At the r²SCAN level, BaAl₂TiO₆ (R32) shows a hole mass (harmonic mean over directions) of 1.004 m_e. According to GGA-PBEsol, Ga6AlAs6Sb (Cm) (-0.8% biaxial strain in the (001) plane) has a hole mass (harmonic mean over directions) of 0.071 m_e, an energy relative to the unstrained cell of 1.242 meV/atom and a mean in-plane stress, positive in tension of -1.021 GPa.